First-principles data

compound & space group & method & result \\
\hline
Mn$_{3}$O$_{4}$F$_{2}$ & No. 8 & r²SCAN+U & density of states effective mass for electrons 4.9 m₀; effective density of states in the conduction band at room temperature 2.8e+20 cm⁻³; gap to the next-higher conduction band in the same spin channel 0.25 eV; effective mass of a hole (m*$_{h}$) 6.4 m₀; valence-band density-of-states effective mass 9.6 m₀; effective density of states at the valence band edge at room temperature 7.5e+20 cm⁻³ \\
Sc$_{2}$FeBiO$_{6}$ & No. 146 & r²SCAN+U & density of states effective mass for electrons 24 m₀; effective density of states in the conduction band at room temperature 2.9e+21 cm⁻³; gap to the next-higher conduction band in the same spin channel 0.01 eV; effective mass of a hole (m*$_{h}$) 3.3 m₀; valence-band density-of-states effective mass 3.4 m₀; effective density of states at the valence band edge at room temperature 1.6e+20 cm⁻³ \\
FeRb$_{3}$Cl$_{5}$ & No. 97 & r²SCAN+U+rVV10 & density of states effective mass for electrons 26 m₀; effective density of states in the conduction band at room temperature 3.3e+21 cm⁻³; gap to the next-higher conduction band in the same spin channel 0.29 eV; valence-band density-of-states effective mass 24 m₀; effective density of states at the valence band edge at room temperature 2.9e+21 cm⁻³; VB1–VB2 splitting in the spin channel of the VBM 0.81 eV \\
Zr$_{4}$AmCe$_{3}$O$_{14}$ & No. 166 & r²SCAN+U & density of states effective mass for electrons 6.0 m₀; effective density of states in the conduction band at room temperature 3.7e+20 cm⁻³; gap to the next-higher conduction band in the same spin channel 1.34 eV; spin splitting between the conduction band edges 1.46 eV; valence-band density-of-states effective mass 20 m₀; effective density of states at the valence band edge at room temperature 2.3e+21 cm⁻³ \\
C$_{11}$H$_{11}$Cl$_{4}$N$_{3}$OPd & No. 2 & r²SCAN+rVV10 & density of states effective mass for electrons 5.9 m₀; effective density of states in the conduction band at room temperature 3.6e+20 cm⁻³; energy of the next conduction band above the lowest one 0.17 eV; effective mass of a hole (m*$_{h}$) 21 m₀; valence-band density-of-states effective mass 16 m₀; effective density of states at the valence band edge at room temperature 1.6e+21 cm⁻³ \\
Ce(H2PO2)3·H2O & P-1 & r²SCAN+rVV10 & density of states effective mass for electrons 25 m₀; effective density of states in the conduction band at room temperature 3.2e+21 cm⁻³; gap to the next-higher conduction band in the same spin channel 0.01 eV; spin splitting between the conduction band edges 0.85 eV; valence-band density-of-states effective mass 25 m₀; effective density of states at the valence band edge at room temperature 3.2e+21 cm⁻³ \\
ReRb$_{2}$I$_{4}$Br$_{2}$ & No. 12 & r²SCAN+rVV10 & density of states effective mass for electrons 5.0 m₀; effective density of states in the conduction band at room temperature 2.8e+20 cm⁻³; gap to the next-higher conduction band in the same spin channel 0.00 eV; effective mass of a hole (m*$_{h}$) 2.2 m₀; valence-band density-of-states effective mass 2.7 m₀; effective density of states at the valence band edge at room temperature 1.1e+20 cm⁻³ \\
Na2Zn(PO4)(OH) & P21/c & r²SCAN & density of states effective mass for electrons 0.52 m₀; effective density of states in the conduction band at room temperature 9.3e+18 cm⁻³; energy of the next conduction band above the lowest one 1.51 eV; effective mass of a hole (m*$_{h}$) 18 m₀; valence-band density-of-states effective mass 20 m₀; effective density of states at the valence band edge at room temperature 2.2e+21 cm⁻³ \\